When a 20 µm, 4×10¹⁵ cm⁻³ doped 2H-AlGaN2 drift layer is calculated with Band-to-band tunnelling model with HSE06 gap and PBE momentum matrix elements, the log10(J_tunnel) at VBR is -18.7 A/cm².